Within r2SCAN+rVV10, La$_3$AlTiSe$_7$ [P6$_3$] is found to have a net magnetization of 0.076 T. Within DFT-r2SCAN, Ca$_2$Zn$_4$InGe$_3$ [P-4m2] is found to have a real part ε$_1$ of the complex permittivity for 633 nm light of 7.2 and an imaginary dielectric function ε$_2$(633 nm) of 21. Within DFT-HSE06, Sr$_2$NiSbN [P4/mmm] is found to have a theoretical fundamental gap including spin–orbit effects of 0.00 eV. AgTe2 [P63/mmc] was studied in r2SCAN+rVV10, where its width of the hyperbolic region equals 0.03 eV and its ⟨ε$_2$^inter⟩ (800–2500 nm) equals 13.